Simulation summary

ordered inverse spinel magnesium gallate (space group P4_122), samarium-on-magnesium substitution, at the chemical potential limit most favorable to the defect | r²SCAN with HSE06 band edges (remark: further charges may be stable) | formation energy with Fermi level at valence band top (charge +1) -0.80 eV